According to DFT-LDA, a MoIr(11-20) slab (No. 187) (film 6.8 angstroms in thickness) has a vacuum work function of 4.7 eV.
According to DFT (PBEsol), a KNi2Se2(100) slab (No. 139) (film 3.9 angstroms in thickness) has a vacuum work function of 4.4 eV.
According to DFT (PBEsol), the (001) surface of Ta2WSi6 (C222) (19.6 Å film) has a vacuum work function of 4.1 eV.
At the DFT-LDA level, a Ru2IrNi2Al5(110) slab (No. 99) (film 8.4 angstroms in thickness) shows a vacuum work function of 5.0 eV.
According to DFT (PBEsol), a PtNiGeSi(110) slab (No. 25) (film 9.5 angstroms in thickness) has a vacuum work function of 4.9 eV.
According to DFT (PBE), an InAuPdSn(11-20) slab (No. 156) (film 8.4 angstroms in thickness) has a vacuum work function of 4.3 eV.
At the DFT (PBEsol) level, the (100) surface of HfZrAs4 (Pmn21) (3.7 Å film) shows a vacuum work function of 4.5 eV.
At the r2SCAN meta-GGA level, a NiSi(100) slab (No. 59) (film 8.8 angstroms in thickness) shows a vacuum work function of 4.9 eV. Measurements on NiSi (Pnma) find a work function of 4.82 eV.
According to optB86b-vdW, a SiC(100) slab (No. 40) (film 5.7 angstroms in thickness) has a vacuum work function of 4.7 eV. When SiC (phase not stated) is measured, the work function is 3.5 eV (apparent (Richardson) work function, thermionic emission).
At the r2SCAN meta-GGA level, a NiAs-type TiS(10-10) slab (film 11.0 angstroms in thickness) shows a vacuum work function of 4.0 eV.
According to DFT-LDA, a (100)-oriented slab of PdNiGe2 (~9 Å thick, indexed on the ordered crystal's axes) has a vacuum work function of 4.9 eV.
At the r2SCAN meta-GGA level, a Hf3CN2(110) slab (No. 139) (film 11.4 angstroms in thickness) shows a vacuum work function of 2.4 eV.